Compound	Space group	Functional	Result
LaCrRuO6	P-1	r²SCAN+U	convex hull distance ΔE_hull 31 meV atom⁻¹; density 5.53 g/cm3
Tl2CuF8	C2/m	HSE	maximum magnitude of the atomic-sphere moment μ(Cu) 0.82 Bohr magnetons